## InPd₂Zr(110) slab [P4/mmm], 9.6 Å film
vdW-DF3-opt2 results
density of states within about 0.2 eV of the Fermi energy: 0.683 states/eV per atom

## IrCo [P-3m1]
DFT-HSE06 results
density of states within about 0.2 eV of the Fermi energy: 0.559 states/eV per atom
spin polarization near the Fermi level: 13.08 %
maximum spin magnetic moment on a single atom: 2.252 μ_B

## WPt3Ni, (010) film, about 14 Å thick (on the ordered crystal's own axes)
DFT (LDA) results
density of states within about 0.2 eV of the Fermi energy: 0.903 states/eV per atom

## Nb2Co3Zn2 [R-3m], (0001) surface, 12.6 Å film
BLYP results
density of states within about 0.2 eV of the Fermi energy: 0.540 states/eV per atom
spin polarization near the Fermi level: 18.97 %
maximum spin magnetic moment on a single atom: 0.701 μ_B

## Ba2MgSn6 [P-3m1], (11-20) surface, 10.4 Å film
DFT-PBEsol results
density of states within about 0.2 eV of the Fermi energy: 0.468 states/eV per atom

## CaRhZn [Pnma], (110) surface, 11.1 Å film
DFT (LDA) results
density of states within about 0.2 eV of the Fermi energy: 0.457 states/eV per atom

## AuGeZn [F-43m]
r2SCAN+SOC results
density of states within about 0.2 eV of the Fermi energy: 0.278 states/eV per atom
average electron speed at the Fermi level: 10.66 10⁵ m/s

## Co₂Sc₃Zr₂(001) slab [C2/m], 22.3 Å film
DFT-HSE06 results
density of states within about 0.2 eV of the Fermi energy: 0.857 states/eV per atom

## GeIn₄S₃(100) slab [I4/mmm], 13.9 Å film
DFT-r2SCAN results
density of states within about 0.2 eV of the Fermi energy: 0.239 states/eV per atom

## Cu₃P₂Y(11-20) slab [P-3m1], 5.9 Å film
r2SCAN+rVV10 results
density of states within about 0.2 eV of the Fermi energy: 0.229 states/eV per atom

## Heusler Pd₂SnY(110) slab, 9.5 Å film
DFT-r2SCAN results
density of states within about 0.2 eV of the Fermi energy: 0.595 states/eV per atom

## CoGa2Al6 [P-62m]
DFT-PBEsol results
density of states within about 0.2 eV of the Fermi energy: 0.265 states/eV per atom
polycrystalline shear modulus in the Voigt-Reuss-Hill approximation: 47.52 GPa
polycrystalline Young's modulus (Hill): 121.0 GPa
single-crystal elastic constant C11: 175.7 GPa
single-crystal elastic constant C12: 53.04 GPa
single-crystal elastic constant C13: 62.83 GPa